Computed values

Formula, Space group, System, Functional, Remark, Result
scission of surface-bound Mo(CO)5 into surface-bound Mo(CO)4 and CO on Mo(321), -, -, rev-vdW-DF2, "this method missed its lab check; the barrier may be too low, as DFT didn't follow the whole path", barrier height from the adsorbed reactant to the transition state 0.18 eV
TaSi2, P6222, "Pt migration by the vacancy mechanism, on Si's site, paired with a vacancy of Si", RPBE on r²SCAN geometries, not checked against measurements, solute–vacancy binding enthalpy at 0 K (positive when the pair is bound) -0.03 eV
vapor-phase SiCl2 insertion into a bond of RhCl3 producing Rh(SiCl3)Cl2, -, -, PBE0-D3(BJ)//ωB97X-D3(BJ), the same calculation in ωB97M-V missed its lab check on transition metals' reaction enthalpies; a ground state's spin is unsure, molar reaction enthalpy ΔrH at T = 298 K -325.3 kJ mol⁻¹
"gas-phase dissociation 1,3-C4H6 → C2H3 + C2H3", -, "parent molecule: 1,3-butadiene", PBE0-D3(BJ)//ωB97X-D3(BJ), not checked against measurements, 0 K bond dissociation energy 4.87 eV
tetragonal tungsten disilicide, I4/mmm, F(i), RPBE, not checked against measurements, "formation energy above that of the most favorable F site, at the W-rich extreme where the formation energy of a native defect falls to zero 3.92 eV; formation energy above that of the most favorable F site, at the Si-rich extreme where the formation energy of a native defect falls to zero 4.33 eV; defect formation energy relative to the lowest-energy F site, with chemical potentials halfway between their extremes 2.71 eV"
gas-phase dissociation CpH → Cp + H, -, parent molecule: cyclopentadiene, PBE0-D3(BJ)//ωB97X-D3(BJ), not checked against measurements, 0 K bond dissociation energy 3.32 eV
"In-Ga-Zn oxide (amorphous, 1:3:2 metal atomic ratio)", -, "H atom (neighbours Ga at 1.71 Å (which has 4 O), Zn at 1.72 Å (3 O); nearest O at 2.65 and 2.73 Å) at an O vacancy holding one H (charge +1; as H on metal; the missing O was bonded to 1 In, 1 Ga and 1 Zn; nearest metals Zn at 1.7 Å, Ga at 2.0 Å, In at 2.6 Å, Ga at 3.1 Å and Ga at 3.2 Å)", r2SCAN meta-GGA, "such values missed their lab check, which had only other elements; a learned potential made the glass", ²H quadrupolar coupling constant (C_Q) 0.066 MHz; EFG tensor asymmetry 0.31
pristine W(110), -, "reaction HfCl4 → HfCl3* + Cl* at a full inhibitor layer of trimethylamine (bound by NMe3 → C3H8N* + ½ H2; 3.4 per nm²), less one molecule per cell,, A = 1.48 nm² per cell", rev-vdW-DF2//r²SCAN+rVV10, "not checked against measurements; the inhibitors move aside, over an unknown barrier", "ETS − E(separated reactants) -1.45 eV; ΔE‡ shift of the TS level by the inhibitor (inhibited − uninhibited, best site on each) 1.17 eV; adsorbed-product state energy with respect to the isolated reactants -1.46 eV"
amorphous In-Ga-Zn oxide (In:Ga:Zn = 2:1:1), -, "In atom (with a share of the trapped electrons; neighbours O at 2.13, 2.16, 2.17 and 2.39 Å; nearest metal Zn at 2.88 Å; 1.91 Å from the defect) at an O vacancy (charge 0; the missing O was bonded to 2 In and 2 Zn; nearest metals Zn at 1.6 Å, In at 1.9 Å, In at 2.2 Å, Zn at 2.4 Å and In at 3.5 Å)", r2SCAN meta-GGA, a learned potential made the glass, "gain ΔNs in sphere-integrated s-state occupation, referenced to the same atom in the defect-free system 0.11"
Ga(C2H8N2)(H2O)4³⁺ (aq), -, "octahedral, singlet, ligand bound by 2 amine N; ligand, in any protonation state: ethylenediamine", ωB97M-V/SMD//B3LYP-D4 with 12 explicit outer waters, -, combined IAO charge of all outer-sphere H2O molecules 0.77 e
H3O⁺-mediated acid hydrolysis of Si(OH)3-Cl at the silicon–chlorine bond in aqueous media, -, "plus 3 explicit H2O, etchant conc. 1 M, proceeding associatively", ωB97M-V/SMD//B3LYP-D4, "this method missed its lab check; probably too high, as the hydronium must stay beside the bond", gas-phase electronic contribution to the activation free energy at 25 °C -1.2 kJ mol⁻¹; continuum solvation contribution to ΔG‡ at 25 °C -10.3 kJ mol⁻¹; ZPE contribution to ΔG‡ at 25 °C 17.1 kJ mol⁻¹; ΔH_therm contribution to ΔG‡(25 °C) -5.7 kJ mol⁻¹; activation entropy term −TΔS‡ at 25 °C 64.6 kJ mol⁻¹
gaseous In(OiPr), -, name: isopropoxoindium, r²SCAN-D4//ωB97X-D3(BJ), not checked against measurements, ionisation energy (vertical) 8.27 eV; AIE 8.11 eV; adiabatic electron affinity EA_ad 0.35 eV; vertical photodetachment energy of the anion 0.41 eV